Calculated properties

LAK on r2SCAN geometries run on a-InGaZnO4 (low density, 5.24 g/cc), O atom (bonded to 1 In and 2 Ga; 3.40 Å from the defect) at an O vacancy holding two H (charge +2; as one H on metal and a hydroxyl; the missing O was bonded to 2 Ga and 1 Zn; nearest metals Ga at 1.9 Å, Ga at 1.9 Å, Zn at 2.6 Å, In at 3.6 Å and Ga at 3.8 Å) (remark: such values missed their lab check; a learned potential made the glass) finished: ¹⁷O C_Q = 2.87 MHz